Calculated properties

Crystal & System & Method & Remark & Initial-state Al 2p binding-energy shift caused by the defect (one atom 3.3 Å from the defect's centre) [eV] & Initial-state O 1s binding-energy shift caused by the defect (one atom 3.3 Å from the defect's centre) [eV] & Initial-state O 1s binding-energy shift caused by the defect (one atom 3.4 Å from the defect's centre) [eV] & Initial-state Si 2p binding-energy shift caused by the defect (one atom 3.5 Å from the defect's centre) [eV] & Initial-state Al 2p binding-energy shift caused by the defect (one atom 3.5 Å from the defect's centre) [eV] \\
\hline
a-Al2O3 on a-SiO2 & O vacancy (charge 0; 0.5 Å into the amorphous Al2O3 from the interface; nearest its centre are Al at 1.4 Å, Al at 1.5 Å and O at 2.1 Å) in a stack & PBEsol on HSE06 geometries & atoms' shifts narrowly missed their lab check; one small model of the interface & -0.14 & 0.00 & -0.23 & -0.29 & -0.12 \\